Computed values

GFN1-xTB (tight binding) gives trigonal GaAl₄BAs₆ (space group P3m1, #156) a second-order elastic constant C44 of 25.13 GPa, a polycrystalline Poisson's ratio ν (Hill average) of 0.327, a calculated Vickers hardness (empirical relation) of 4.409 GPa, an aggregate compressional wave velocity VP of 5.152 km s⁻¹, a shear sound speed (polycrystalline) of 2.612 km s⁻¹ and a ΘD (elastic) of 317.8 K. EAM (force field) gives tetragonal Fe₂Pd₉Cu (space group P4/mmm, #123) a second-order elastic constant C44 of 80.82 GPa, a polycrystalline Poisson's ratio ν (Hill average) of 0.367, an aggregate compressional wave velocity VP of 4.873 km s⁻¹, a shear sound speed (polycrystalline) of 2.235 km s⁻¹ and a ΘD (elastic) of 310.7 K. MACE-MPA-0 (machine-learned potential) gives trigonal zinc arsenide (space group P3̄m1, #164) a second-order elastic constant C44 of 8.99 GPa, a polycrystalline Poisson's ratio ν (Hill average) of 0.426, an aggregate compressional wave velocity VP of 3.643 km s⁻¹, a shear sound speed (polycrystalline) of 1.310 km s⁻¹ and a ΘD (elastic) of 165.9 K. As measured, Zn3As2 (phase not stated) has a longitudinal speed of sound of 4385 m/s (polycrystal, ultrasonic), a transverse speed of sound of 2015 m/s (polycrystal, ultrasonic) and a Debye temperature of 224 K (300 K). MACE-MPA-0 (machine-learned potential) predicts that tetragonal In₂BAl₂P₅ (space group I4̄m2, #119) has a second-order elastic constant C44 of 44.46 GPa, a polycrystalline Poisson's ratio ν (Hill average) of 0.328, a calculated Vickers hardness (empirical relation) of 4.957 GPa, an aggregate compressional wave velocity VP of 6.000 km s⁻¹, a shear sound speed (polycrystalline) of 3.036 km s⁻¹ and a ΘD (elastic) of 367.6 K.